Computed values

crystal	symmetry	case	expt.	theory	calculated minimum direct band gap [eV]
tetragonal GeSe2	I-42d, No. 122	+2.4% biaxial strain in the (001) plane, other dimensions held	unstrained GeSe2 (P21/c): band gap 2.5 eV (crystalline)	evGW@r²SCAN	3.554